Crystal & Space group & Functional & Result \\
\hline
mercurous nitrate (HgNO3) & P21 & r²SCAN+rVV10 & theoretical minimum direct band gap with spin-orbit coupling 3.23 eV \\
Ac2Au3Al4Ge & P-4m2 & r²SCAN & density of states at the Fermi level with spin-orbit coupling 0.37 per eV per atom \\